Relaxed structures from a DFT study of an O vacancy near the interface of amorphous Y2O3 on amorphous SiO2

They can include metastable forms and reference structures, such as a clean host or a free molecule. Learned potentials proposed many of the starting structures, and made any amorphous part.

A periodic cell (O129Si35Y40, charge +2), relaxed in HSE06:
204
Lattice="11 0 0 0 11 0 0 0 24.2653" pbc="T T T"
Y 1.176 0.926 -0.001
Si 1.222 5.886 0.144
Y 9.056 6.677 0.396
O 10.348 2.262 0.518
O 10.766 5.26 0.508
Y 7.267 9.618 0.518
Si 4.216 0.845 0.686
O 1.257 7.423 0.686
O 6.935 7.535 0.721
O 2.374 5.179 1.04
O 8.681 0.238 1.06
Y 5.1 6.632 1.135
O 5.558 0.151 1.218
O 5.502 4.535 1.215
O 9.132 8.552 1.449
O 7.909 3.032 1.708
O 3.817 8.341 1.674
O 3.215 1.575 1.767
O 0.707 0.1 1.923
Y 3.717 3.731 2.051
Y 10.013 3.907 2.189
O 8.616 5.761 2.303
Y 7.107 1.082 2.671
O 6.893 9.626 2.718
Y 2.05 7.065 2.801
Y 10.088 9.973 2.786
O 5.502 2.662 3.106
Y 7.636 7.642 3.094
Y 6.889 4.38 3.221
O 5.873 6.393 3.276
Y 1.78 1.106 3.468
Y 4.732 9.466 3.504
O 0.389 2.873 3.572
O 3.3 5.18 3.647
O 0.711 8.633 3.744
O 0.52 5.783 3.832
O 8.818 0.509 4.04
O 8.666 3.757 4.447
O 3.369 7.955 4.436
O 9.001 8.693 4.436
O 3.261 10.772 4.366
O 5.986 0.357 4.474
O 2.858 2.533 4.924
Y 1.661 4.382 5.038
Y 10.431 7.207 4.993
Y 4.965 2.148 5.134
Y 9.94 2.085 5.127
Y 4.574 6.227 5.135
O 0.605 0.366 5.347
O 6.23 8.276 5.304
Y 7.491 10.123 5.284
Y 1.969 9.389 5.38
O 5.941 4.245 5.461
O 9.189 6.198 6.447
O 2.889 5.6 6.501
O 0.5 3.059 6.556
Y 7.895 4.469 6.581
O 0.575 8.046 6.682
Y 2.036 1.466 6.789
O 8.7 2.349 6.987
O 4.252 1.467 7.184
O 6.62 10.528 7.361
Y 6.329 8.023 7.517
O 4.11 8.284 7.501
O 2.085 10.392 7.527
O 6.643 5.922 8.035
Y 2.275 7.105 7.957
Y 10.894 9.845 8.025
O 8.816 8.847 8.338
Y 4.248 10.374 8.345
Y 7.649 1.139 8.393
Y 9.884 6.697 8.426
Y 10.71 3.219 8.547
O 9.024 4.586 8.742
O 0.761 5.381 8.671
Y 4.311 2.913 8.776
O 2.144 2.215 9.009
O 10.097 0.897 9.093
O 6.523 2.904 9.227
O 0.478 8.316 9.276
O 5.824 8.918 9.553
O 4.636 1.11 9.927
Y 7.195 4.952 9.899
O 2.705 7.022 10.285
Y 7.807 9.1 10.328
O 8.566 6.907 10.374
O 2.871 9.922 10.421
O 7.715 0.291 10.493
O 3.624 4.189 10.557
Y 1.595 5.139 10.583
Y 2.691 0.983 10.918
O 0.054 3.417 10.886
O 5.447 6.104 11.044
Y 4.56 8.11 11.128
Y 9.708 0.904 11.2
Y 1.332 8.479 11.214
O 10.987 6.496 11.444
Y 6.142 1.649 11.494
O 10.063 9.669 11.566
Si 4.642 4.839 11.673
Si 9.407 6.466 11.697
O 8.233 2.428 11.995
O 5.766 3.741 11.95
O 8.745 5.009 12.003
O 0.827 1.43 12.238
O 6.441 9.096 12.34
Si 0.447 2.993 12.407
O 4.181 1.084 12.61
O 9.014 7.561 12.845
O 3.115 8.395 12.801
Si 8.7 3.651 12.929
O 1.609 4.046 12.869
O 3.676 5.421 12.899
Si 9.693 9.026 13.024
O 10.197 3.223 13.397
O 0.14 8.784 13.719
Si 6.952 9.771 13.718
O 8.594 10.031 13.651
O 6.282 0.299 13.813
Si 2.349 5.194 13.801
O 1.327 6.462 13.945
Si 4.64 0.534 14.048
O 7.811 3.982 14.199
Si 3.532 8.621 14.335
O 4.124 10.095 14.495
Si 0.9 7.795 14.803
O 4.595 7.522 14.871
O 6.737 8.918 15.074
O 4.189 1.543 15.209
O 6.922 6.297 15.169
O 2.647 4.746 15.298
O 2.226 8.536 15.285
Si 7.368 4.794 15.52
Si 6.03 7.559 15.63
O 0.09 4.193 15.935
O 6.112 4 16.123
O 10.965 7.594 16.078
O 2.006 2.562 16.432
Si 1.643 4.118 16.408
O 8.618 4.8 16.548
Si 3.384 1.76 16.602
O 9.385 2.281 16.831
Si 9.85 3.821 16.919
O 5.859 7.517 17.25
O 2.896 0.399 17.299
O 6.881 1.716 17.302
Si 5.925 3.043 17.401
O 4.373 2.656 17.5
Si 10.585 7.901 17.628
O 9.087 8.488 17.636
O 1.752 4.919 17.811
Si 8.398 1.557 17.895
O 4.188 9.321 17.986
O 8.954 0.069 18.121
O 6.806 9.732 18.117
O 10.387 4.019 18.439
O 10.678 6.526 18.422
Si 5.606 8.683 18.361
O 0.532 8.933 18.434
Si 8.354 9.633 18.506
Si 3.454 10.624 18.589
O 6.373 3.863 18.721
Si 0.457 5.171 18.786
O 4.492 0.633 19.295
O 8.39 2.294 19.338
O 2.389 10.143 19.694
Si 7.192 3.187 19.947
Si 1.109 9.197 19.93
O 5.627 8.404 19.962
O 8.496 9.247 20.082
O 0.893 5.227 20.321
Si 5.028 1.1 20.737
O 6.162 2.241 20.741
O 1.422 7.804 20.719
O 0.056 10.031 20.843
O 7.775 4.323 20.908
O 3.295 5.965 21.038
Si 1.723 6.279 21.224
O 8.385 6.863 21.313
Si 5.493 9.179 21.412
O 5.705 10.788 21.355
Si 8.308 8.466 21.463
O 3.794 1.723 21.565
O 5.881 6.031 21.615
Si 7.434 5.627 21.787
Si 4.395 5.73 22.197
O 4.203 8.834 22.208
O 6.92 8.836 22.239
Si 10.678 9.999 22.42
O 4.457 4.122 22.566
O 9.451 8.889 22.567
Si 3.683 2.71 22.839
O 1.318 6.057 22.768
O 10.147 0.412 23.05
O 7.763 5.271 23.327
O 0.987 9.77 23.283
O 7.947 1.809 23.372
O 2.252 2.695 23.48
O 4.05 6.58 23.502
Y 2.852 8.704 23.88
O 4.758 2.112 23.999
Y 6.784 3.411 24.101
Si 9.212 1.294 24.17
O 3.244 10.874 24.152

A periodic cell (O129Si35Y40, charge +1, net moment 1 μB), relaxed in HSE06:
204
Lattice="11 0 0 0 11 0 0 0 24.2653" pbc="T T T"
Y 1.181 0.949 0.003
Si 1.218 5.898 0.158
Y 9.038 6.688 0.408
O 10.363 2.28 0.529
O 10.759 5.286 0.524
Y 7.269 9.637 0.506
Si 4.231 0.875 0.654
O 1.27 7.436 0.697
O 6.932 7.548 0.691
O 8.682 0.261 1.029
O 2.369 5.176 1.043
O 5.602 0.217 1.145
Y 5.104 6.658 1.146
O 5.495 4.555 1.219
O 9.129 8.57 1.45
O 3.234 1.593 1.746
O 7.906 3.051 1.693
O 3.821 8.361 1.69
O 0.735 0.103 1.918
Y 3.722 3.745 2.08
Y 10.016 3.937 2.237
O 8.599 5.798 2.31
Y 7.11 1.092 2.66
O 6.869 9.647 2.672
Y 2.055 7.077 2.816
Y 10.109 9.985 2.779
O 5.513 2.676 3.114
Y 7.629 7.688 3.118
Y 6.895 4.409 3.21
O 5.866 6.427 3.28
Y 1.814 1.105 3.469
O 0.421 2.874 3.566
Y 4.762 9.451 3.576
O 3.292 5.195 3.657
O 0.719 8.643 3.74
O 0.513 5.788 3.833
O 8.841 0.512 3.984
O 8.734 3.791 4.369
O 9.009 8.731 4.443
O 3.279 10.769 4.39
O 6.013 0.371 4.482
O 3.363 7.949 4.455
O 2.893 2.547 4.913
Y 1.649 4.371 5.038
Y 10.439 7.233 5.001
Y 9.938 2.067 5.111
Y 5.015 2.176 5.165
Y 4.558 6.221 5.155
O 0.63 0.374 5.318
O 6.259 8.345 5.262
Y 7.534 10.193 5.334
O 5.97 4.293 5.416
Y 1.964 9.391 5.404
O 9.208 6.202 6.432
Y 7.922 4.453 6.541
O 2.887 5.562 6.503
O 0.47 3.033 6.56
O 8.396 2.223 6.719
O 0.608 8.032 6.684
Y 2.064 1.456 6.777
O 4.271 1.492 7.187
O 4.143 8.234 7.445
O 6.618 10.476 7.403
Y 6.355 8.009 7.493
O 2.114 10.39 7.532
O 6.686 5.9 7.997
Y 2.298 7.082 7.978
Y 10.955 9.875 8.149
Y 7.648 1.157 8.39
Y 9.916 6.689 8.415
O 8.885 8.841 8.355
Y 4.297 10.321 8.373
Y 10.862 3.249 8.626
O 9.052 4.502 8.671
O 0.806 5.359 8.723
Y 4.292 2.88 8.835
O 9.976 1.014 8.985
O 2.108 2.19 8.989
O 6.509 2.892 9.291
O 0.516 8.209 9.252
O 5.855 8.825 9.531
O 4.612 1.081 9.933
Y 7.228 4.936 9.863
O 2.738 7.022 10.283
Y 7.822 9.079 10.321
O 8.594 6.872 10.36
O 3.111 9.791 10.359
O 7.731 0.258 10.488
O 3.624 4.181 10.588
Y 1.628 5.198 10.674
Y 2.617 0.846 10.886
O 0.12 3.434 10.922
Y 9.799 0.815 11.13
O 5.491 6.039 11.056
Y 4.565 8.089 11.13
Y 1.333 8.564 11.168
Y 6.153 1.603 11.496
O 10.988 6.509 11.491
O 9.902 9.559 11.573
Si 4.665 4.798 11.703
Si 9.406 6.426 11.703
O 8.747 4.949 11.939
O 8.29 2.35 12.024
O 5.73 3.662 12.036
O 0.84 1.445 12.31
O 6.441 9.076 12.355
Si 0.472 3 12.451
O 4.149 0.994 12.585
O 3.093 8.409 12.809
Si 8.719 3.616 12.911
O 1.639 4.05 12.922
O 3.696 5.431 12.917
O 8.969 7.453 12.898
Si 9.619 8.937 13.05
O 10.22 3.287 13.427
O 0.093 8.746 13.71
Si 6.925 9.744 13.744
O 8.569 9.944 13.749
O 6.263 0.277 13.828
Si 2.382 5.197 13.837
Si 4.613 0.504 14.034
O 1.349 6.453 13.986
O 7.817 3.998 14.166
Si 3.497 8.619 14.346
O 4.121 10.076 14.542
Si 0.878 7.793 14.798
O 4.527 7.494 14.906
O 6.662 8.9 15.1
O 4.152 1.538 15.177
O 6.873 6.283 15.177
O 2.676 4.753 15.341
O 2.181 8.569 15.286
Si 7.36 4.784 15.489
Si 5.973 7.535 15.645
O 0.096 4.217 15.955
O 6.116 3.965 16.088
O 10.951 7.585 16.083
O 1.991 2.566 16.446
Si 1.648 4.127 16.427
O 8.606 4.801 16.529
Si 3.368 1.754 16.578
O 9.39 2.292 16.838
Si 9.843 3.837 16.917
O 2.882 0.397 17.287
O 6.883 1.703 17.297
O 5.829 7.496 17.272
Si 5.922 3.027 17.375
O 4.372 2.64 17.474
Si 10.579 7.908 17.627
O 9.078 8.489 17.637
O 1.748 4.915 17.841
Si 8.398 1.563 17.894
O 4.177 9.325 17.983
O 8.947 0.073 18.122
O 6.796 9.725 18.108
O 10.363 4.043 18.445
O 10.682 6.544 18.438
Si 5.592 8.682 18.362
O 0.518 8.952 18.429
Si 8.343 9.636 18.5
Si 3.444 10.629 18.578
O 6.362 3.861 18.69
Si 0.446 5.181 18.8
O 4.484 0.639 19.282
O 8.38 2.307 19.334
O 2.382 10.15 19.688
Si 7.177 3.204 19.929
Si 1.095 9.213 19.926
O 5.612 8.425 19.966
O 8.487 9.26 20.077
O 0.878 5.237 20.337
Si 5.01 1.12 20.723
O 6.149 2.257 20.724
O 1.389 7.819 20.718
O 0.051 10.059 20.838
O 7.747 4.358 20.877
O 3.279 6.014 21.04
Si 1.703 6.301 21.234
O 8.373 6.886 21.321
Si 5.478 9.201 21.415
O 5.678 10.812 21.356
O 3.772 1.758 21.532
Si 8.3 8.49 21.464
O 5.867 6.065 21.619
Si 7.418 5.647 21.784
Si 4.378 5.766 22.199
O 4.193 8.846 22.212
O 6.911 8.868 22.233
Si 10.68 10.026 22.419
O 4.427 4.155 22.537
O 9.444 8.924 22.561
Si 3.661 2.742 22.812
O 1.306 6.073 22.778
O 10.163 0.446 23.039
O 7.98 1.865 23.341
O 7.753 5.275 23.315
O 0.986 9.782 23.281
O 2.228 2.713 23.445
O 4.037 6.601 23.513
Y 2.853 8.725 23.904
O 4.745 2.149 23.959
Y 6.78 3.421 24.107
O 3.255 10.897 24.133
Si 9.224 1.331 24.161

A periodic cell (O129Si35Y40), relaxed in HSE06:
204
Lattice="11 0 0 0 11 0 0 0 24.2653" pbc="T T T"
Y 1.204 0.949 0.009
Si 1.23 5.885 0.166
Y 9.039 6.691 0.439
O 10.4 2.28 0.546
O 10.763 5.292 0.529
Y 7.288 9.642 0.498
Si 4.265 0.892 0.622
O 1.296 7.424 0.7
O 6.945 7.546 0.665
O 8.702 0.269 1.019
O 2.372 5.144 1.045
O 5.668 0.277 1.067
O 5.508 4.561 1.23
Y 5.125 6.668 1.169
O 9.135 8.582 1.46
O 3.272 1.59 1.73
O 7.934 3.064 1.699
O 3.829 8.36 1.709
O 0.78 0.079 1.91
Y 3.745 3.739 2.114
Y 10.062 3.965 2.284
O 8.617 5.83 2.349
O 6.833 9.649 2.628
Y 7.125 1.085 2.658
Y 2.076 7.068 2.827
Y 10.138 9.988 2.79
O 5.547 2.673 3.117
Y 6.925 4.42 3.219
Y 7.63 7.728 3.15
O 5.882 6.437 3.295
Y 1.854 1.084 3.468
O 0.451 2.849 3.565
O 3.306 5.204 3.663
O 0.721 8.617 3.726
Y 4.784 9.433 3.658
O 0.512 5.737 3.794
O 8.861 0.513 3.959
O 8.787 3.805 4.362
O 3.285 10.745 4.436
O 6.044 0.363 4.491
O 3.361 7.926 4.479
O 9.027 8.761 4.451
O 2.94 2.55 4.872
Y 1.67 4.352 5.041
Y 10.433 7.194 4.966
Y 9.956 2.048 5.111
Y 5.066 2.183 5.185
Y 4.568 6.202 5.185
O 6.296 8.394 5.241
O 0.648 0.375 5.27
O 6.002 4.299 5.39
Y 1.931 9.36 5.431
Y 7.587 10.241 5.391
O 9.155 6.243 6.406
O 0.478 3.013 6.548
Y 7.942 4.447 6.532
O 2.949 5.468 6.518
O 8.296 2.147 6.623
O 0.685 7.847 6.616
Y 2.099 1.44 6.751
O 4.288 1.506 7.175
O 4.171 8.199 7.399
O 6.619 10.459 7.434
Y 6.374 7.997 7.482
O 2.115 10.383 7.519
O 6.667 5.875 7.957
Y 2.325 7.027 7.968
Y 0.002 10.002 8.321
Y 7.648 1.169 8.407
Y 9.958 6.733 8.374
O 8.916 8.855 8.387
Y 4.317 10.284 8.394
Y 10.903 3.249 8.64
O 9.058 4.477 8.609
O 0.828 5.335 8.73
O 2.102 2.17 8.95
Y 4.281 2.861 8.857
O 9.93 1.07 8.953
O 0.55 8.155 9.197
O 6.504 2.895 9.316
O 5.86 8.759 9.521
Y 7.241 4.939 9.823
O 4.608 1.054 9.921
O 8.604 6.853 10.336
O 2.77 7.001 10.257
Y 7.822 9.065 10.316
O 3.187 9.742 10.335
O 7.735 0.233 10.485
O 3.612 4.159 10.604
Y 1.635 5.223 10.695
Y 2.551 0.79 10.849
O 0.151 3.442 10.92
Y 9.868 0.73 11.119
O 5.513 5.978 11.066
Y 4.556 8.051 11.13
Y 1.313 8.6 11.115
Y 6.145 1.565 11.501
O 10.976 6.499 11.501
O 9.822 9.485 11.604
Si 4.665 4.755 11.719
Si 9.393 6.396 11.687
O 8.73 4.91 11.887
O 8.287 2.308 12.05
O 5.677 3.593 12.107
O 0.83 1.452 12.339
O 6.421 9.049 12.374
Si 0.472 3.006 12.453
O 4.123 0.932 12.573
O 3.08 8.397 12.813
Si 8.711 3.597 12.891
O 1.646 4.044 12.937
O 3.699 5.432 12.922
O 8.934 7.375 12.918
Si 9.567 8.867 13.078
O 10.219 3.324 13.419
O 0.037 8.706 13.748
O 6.24 0.253 13.846
Si 2.39 5.188 13.842
Si 6.895 9.716 13.764
O 8.538 9.877 13.807
Si 4.585 0.474 14.025
O 1.348 6.433 14.008
O 7.823 4.022 14.148
Si 3.47 8.606 14.348
O 4.102 10.055 14.573
Si 0.859 7.77 14.808
O 4.483 7.469 14.935
O 6.61 8.884 15.127
O 4.12 1.523 15.163
O 6.843 6.27 15.198
O 2.687 4.738 15.349
O 2.151 8.57 15.288
Si 7.357 4.776 15.479
Si 5.932 7.516 15.661
O 0.096 4.215 15.959
O 6.126 3.933 16.074
O 10.961 7.536 16.114
Si 1.648 4.129 16.43
O 1.983 2.566 16.474
O 8.6 4.793 16.528
Si 3.358 1.744 16.57
O 9.395 2.289 16.848
Si 9.842 3.838 16.917
O 2.872 0.392 17.294
O 6.888 1.686 17.307
O 5.808 7.475 17.294
Si 5.925 3.01 17.366
O 4.375 2.62 17.463
Si 10.581 7.899 17.642
O 9.083 8.487 17.637
O 1.742 4.93 17.839
Si 8.403 1.56 17.902
O 4.177 9.323 17.985
O 8.948 0.07 18.137
O 6.798 9.712 18.108
O 10.362 4.049 18.446
Si 5.589 8.675 18.368
O 0.519 8.955 18.433
O 10.672 6.552 18.486
Si 8.345 9.629 18.502
Si 3.444 10.626 18.579
O 6.356 3.852 18.68
Si 0.447 5.184 18.809
O 4.489 0.634 19.278
O 8.383 2.314 19.338
O 2.388 10.143 19.694
Si 7.173 3.21 19.926
Si 1.093 9.215 19.931
O 5.609 8.431 19.974
O 8.494 9.252 20.078
O 0.901 5.227 20.341
Si 5.006 1.125 20.719
O 6.153 2.256 20.72
O 1.369 7.819 20.724
O 0.056 10.07 20.841
O 7.733 4.375 20.865
O 3.288 6.062 21.044
Si 1.706 6.305 21.242
O 8.379 6.89 21.339
Si 5.478 9.206 21.424
O 5.665 10.819 21.365
O 3.765 1.777 21.507
Si 8.308 8.495 21.473
O 5.873 6.086 21.642
Si 7.42 5.651 21.799
Si 4.378 5.792 22.21
O 4.2 8.837 22.223
O 6.918 8.883 22.231
Si 10.695 10.033 22.425
O 4.402 4.177 22.506
O 9.451 8.939 22.564
Si 3.651 2.762 22.79
O 1.313 6.059 22.782
O 10.191 0.456 23.042
O 8.029 1.899 23.331
O 7.765 5.262 23.321
O 1.003 9.776 23.279
O 2.217 2.714 23.415
O 4.039 6.606 23.537
O 4.744 2.179 23.924
Y 2.871 8.726 23.933
Y 6.799 3.413 24.132
O 3.288 10.902 24.114
Si 9.254 1.347 24.169

A periodic cell (O129Si35Y40, charge -1, net moment 1 μB), relaxed in HSE06:
204
Lattice="11 0 0 0 11 0 0 0 24.2653" pbc="T T T"
Y 1.227 0.946 0.003
Si 1.244 5.86 0.183
Y 9.043 6.657 0.434
O 10.414 2.266 0.535
O 10.774 5.273 0.536
Y 7.301 9.62 0.489
Si 4.284 0.888 0.6
O 6.954 7.521 0.628
O 1.323 7.401 0.711
O 8.72 0.249 0.985
O 2.387 5.1 1.036
O 5.692 0.289 1.054
O 5.501 4.537 1.232
Y 5.14 6.652 1.179
O 9.154 8.557 1.438
O 3.28 1.608 1.68
O 7.936 3.033 1.677
O 3.852 8.353 1.694
O 0.812 0.081 1.896
Y 3.753 3.738 2.175
Y 10.045 3.921 2.293
O 8.606 5.797 2.325
O 6.846 9.618 2.593
Y 7.166 1.059 2.669
Y 2.109 7.103 2.845
Y 10.173 9.976 2.766
O 5.565 2.64 3.11
Y 7.657 7.702 3.146
Y 6.928 4.396 3.218
O 5.9 6.428 3.292
Y 1.878 1.111 3.46
O 0.46 2.86 3.574
O 3.313 5.256 3.663
O 0.78 8.665 3.732
Y 4.869 9.45 3.702
O 0.533 5.794 3.817
O 8.917 0.492 3.926
O 8.78 3.748 4.312
O 9.066 8.734 4.402
O 3.385 10.812 4.423
O 6.149 0.346 4.516
O 3.413 7.966 4.475
O 2.977 2.604 4.813
Y 1.66 4.373 5.027
Y 10.496 7.256 5.013
O 0.757 0.418 5.241
Y 9.945 2.005 5.172
Y 5.093 2.138 5.175
Y 4.586 6.225 5.203
O 6.353 8.353 5.262
O 5.992 4.304 5.367
Y 2.012 9.428 5.428
Y 7.713 10.202 5.45
O 9.234 6.213 6.401
O 0.483 3.043 6.549
Y 7.919 4.493 6.537
O 2.913 5.525 6.502
O 0.718 8.012 6.628
O 8.304 2.334 6.686
Y 2.115 1.512 6.751
O 4.282 1.578 7.163
O 4.12 8.245 7.394
O 6.514 10.489 7.426
Y 6.418 8.018 7.528
O 2.113 10.465 7.528
O 6.638 5.851 7.976
Y 2.287 7.069 7.952
Y 0.007 10.064 8.188
Y 7.738 1.107 8.337
Y 9.854 6.721 8.429
O 8.558 8.614 8.359
Y 4.335 10.302 8.382
Y 10.875 3.277 8.64
O 9.039 4.53 8.669
O 0.804 5.371 8.731
Y 4.295 2.883 8.865
O 9.964 1.136 9.004
O 2.1 2.233 8.951
O 0.389 8.22 9.185
O 6.518 2.851 9.369
O 5.791 8.791 9.551
O 4.573 1.066 9.91
Y 7.216 4.918 9.861
O 2.703 7.046 10.233
O 3.133 9.761 10.346
O 8.55 6.836 10.425
Y 7.752 9.029 10.363
O 7.749 0.208 10.458
O 3.602 4.193 10.611
Y 1.612 5.245 10.683
Y 2.528 0.809 10.83
O 0.138 3.475 10.932
Y 9.877 0.706 11.116
O 5.481 6.024 11.069
Y 4.479 8.08 11.126
Y 1.232 8.647 11.072
Y 6.165 1.59 11.422
O 10.95 6.497 11.524
O 9.803 9.45 11.628
Si 4.66 4.784 11.719
Si 9.373 6.379 11.746
O 8.717 4.891 11.946
O 8.289 2.279 12.081
O 5.704 3.634 12.07
O 0.833 1.47 12.336
O 6.392 9.05 12.406
Si 0.466 3.019 12.453
O 4.15 0.952 12.557
O 3.032 8.397 12.827
Si 8.709 3.566 12.922
O 1.641 4.054 12.947
O 3.705 5.435 12.945
O 8.938 7.351 12.995
Si 9.554 8.854 13.109
O 10.222 3.311 13.443
Si 2.386 5.194 13.848
O 0.023 8.721 13.792
Si 6.882 9.72 13.786
O 8.525 9.871 13.829
O 6.242 0.254 13.89
Si 4.59 0.485 14.011
O 1.345 6.437 14.024
O 7.821 3.972 14.19
Si 3.453 8.617 14.348
O 4.087 10.067 14.557
Si 0.86 7.773 14.82
O 4.47 7.478 14.934
O 6.605 8.877 15.149
O 4.099 1.526 15.154
O 6.828 6.256 15.187
O 2.148 8.576 15.312
O 2.677 4.738 15.358
Si 7.343 4.766 15.49
Si 5.92 7.505 15.655
O 0.082 4.223 15.97
O 6.101 3.941 16.092
O 10.975 7.507 16.132
Si 1.636 4.13 16.434
O 1.966 2.565 16.48
Si 3.341 1.739 16.561
O 8.58 4.793 16.551
O 9.389 2.288 16.844
Si 9.83 3.84 16.925
O 2.859 0.387 17.29
O 6.878 1.684 17.3
O 5.801 7.449 17.29
Si 5.906 3.001 17.371
O 4.359 2.608 17.463
Si 10.588 7.886 17.649
O 9.093 8.483 17.629
O 1.731 4.926 17.847
Si 8.394 1.555 17.892
O 4.179 9.313 17.955
O 8.937 0.064 18.127
O 6.799 9.691 18.096
Si 5.585 8.659 18.353
O 0.53 8.942 18.434
O 10.353 4.044 18.455
O 10.662 6.547 18.509
Si 8.344 9.618 18.492
Si 3.451 10.613 18.562
O 6.335 3.835 18.69
Si 0.439 5.177 18.822
O 4.511 0.611 19.253
O 8.382 2.311 19.326
O 2.406 10.123 19.686
Si 7.171 3.197 19.925
Si 1.108 9.2 19.931
O 5.598 8.419 19.958
O 8.496 9.236 20.065
O 0.899 5.214 20.352
Si 5.008 1.108 20.701
O 6.17 2.224 20.717
O 1.373 7.803 20.722
O 7.734 4.37 20.849
O 0.073 10.061 20.834
O 3.29 6.05 21.043
Si 1.709 6.292 21.253
O 8.384 6.878 21.343
Si 5.47 9.185 21.413
O 5.646 10.799 21.36
O 3.76 1.779 21.454
Si 8.311 8.484 21.465
O 5.876 6.08 21.63
Si 7.42 5.637 21.797
Si 4.384 5.78 22.208
O 4.193 8.806 22.207
O 6.915 8.872 22.21
Si 10.708 10.026 22.42
O 4.412 4.163 22.48
O 9.454 8.941 22.547
Si 3.656 2.748 22.755
O 1.318 6.051 22.791
O 10.213 0.456 23.019
O 8.054 1.902 23.302
O 7.762 5.231 23.311
O 1.01 9.755 23.277
O 2.215 2.697 23.358
O 4.051 6.587 23.538
O 4.758 2.146 23.863
Y 2.886 8.708 23.945
Si 9.268 1.34 24.148
Y 6.793 3.381 24.137
O 3.31 10.885 24.101
